DFT results

With r²SCAN, we obtain for In2Cd2AuRh (P4/mmm, no. 123) (2 + 2 superlattice) a ΔEf of -0.24 eV atom⁻¹.
Experiment gives MoS2 (P63/mmc) a formation enthalpy of -275 kJ/mol (298 K). Calculations on 3R-MoS2 with RPA@r2SCAN yield a ΔEf of -1.04 eV atom⁻¹.